Computed values

We ran Boltzmann equation in the hybrid HSE06 on NaSrVSiO6 in F-43m (temperature: 300, grain: 20) and found that its mean relative phonon linewidth at 300 K (BTE, HSE06) is 11.47 %. We ran r²SCAN on GaO(OH) in R3m and found that its modulus of rigidity is 50 GPa and its elastic modulus is 132 GPa.